Computed values

1. TaN (P-62m, no. 189), point defect Cd$_{Ta}$, most favorable crystallographically distinct site: PBEsol on r2SCAN geometries (remark: not checked against measurements; may not be converged with the cell's size) defect formation energy of dissolved Cd, chemical potentials fixed by bulk Cd and bulk Ta 4.17 eV